r²SCAN gives BaBi2O4 [C2/m, No. 12] a minimum matching area on 4H-SiC(0001) within 2% lattice mismatch of 238 Å² and a lattice mismatch strain on 4H-SiC(0001) (best simple match) of 20.6 %.
r2SCAN+rVV10 gives a film of R-3m Sr3P2O8(0001) on F-43m GaP(110) a work of separation W_sep of 0.270 J m⁻², a minimum interfacial distance of 3.23 Å and an interfacial dipole shift of -0.527 eV.
r2SCAN+rVV10 with HSE06 band edges gives P-6m2 ZrTe(11-20) on a P3_121 BaZnO2(10-10) substrate (remark: this method failed a lab check: a barrier's change between two metals on one substrate) a φ_Bn of 0.942 eV and a φ_Bp of 3.04 eV.
r2SCAN+rVV10 with HSE06 band edges predicts that Fm-3m NaBr(110) on top of Pm-3m BaSnO3(110), lattice match 3 has a barrier height for holes going from the film to the substrate of -0.605 eV and a barrier height for electrons going from the substrate to the film of 2.15 eV.